DFT results

Ti$_{2}$Fe$_{3}$Pt$_{4}$(001) surface in C2/m, monoclinic, 7.7 Å film
functional: HISS
DOS within ~0.2 eV of E$_{F}$: 0.335 states/eV per atom
spin polarization near E$_{F}$: -1.28 %
maximum local spin moment: 3.574 μ_B